DFT results

Al<sub>2</sub>PSb in No. 26
functional: DFT (LDA)
calculated energy band gap: 0.79 eV

K2Li2SnSe4 in C2/m
functional: SOGGA
average volume per atom: 24.0 Å^3/atom

SiGe in No. 58
functional: DFT-r2SCAN
Voigt–Reuss–Hill shear modulus: 63.08 GPa
E<sub>Hill</sub>: 151.5 GPa
Poisson's ratio (Hill): 0.201
H<sub>V</sub> (empirical estimate): 9.524 GPa
longitudinal sound speed in the polycrystalline material: 6.554 km/s

In3Al2P4As in R3m
functional: GFN1-xTB (tight binding)
average volume per atom: 24.4 Å^3/atom